Calculations on a Zn atom (bonded to 4 O; 3.54 Å from the defect) at an O vacancy (charge 0; the missing O was bonded to 2 Ga and 1 Zn; nearest metals Ga at 1.6 Å, Ga at 1.7 Å, Zn at 2.6 Å, Ga at 3.3 Å and Zn at 3.5 Å) in InGaZnO4 (amorphous, low density, 5.24 g/cm³) with LAK on r²SCAN geometries (remark: such values missed their lab check; a learned potential made the glass) yield a quadrupole coupling C_Q of ⁶⁷Zn of 20.8 MHz.